Calculated properties

crystal, space group, method, ΔE_f [eV per atom]
Ag16Cd8PtGe7S32, #1, r²SCANh, -0.44
Na5La5V6O26, #6, r²SCAN+U, -2.79